First-principles data

When orthorhombic NiPd2 [Pnma] (no spin) is calculated with DFT (r2SCAN), the lattice constant a is 5.349 Å, the lattice parameter b is 3.822 Å, the c-axis length is 7.956 Å, the volumetric mass density is 11.09 g/cm3 and the nearest-neighbor distance averaged over all atoms is 2.581 Å.